DFT results

r2SCAN+rVV10 predicts that AgCuCdSiSe4 [I-4] has an incompressibility of 63 GPa.